{"compound": "ZrSe", "space_group": "P4/nmm, no. 129", "method": "HSEsol", "theoretical electronic band gap [eV]": 0.00}
{"compound": "D019 Ti₃Sn", "system": "(10-10) surface plane, 15.2 Å film", "method": "HSE06", "theoretical electronic band gap [eV]": 0.00}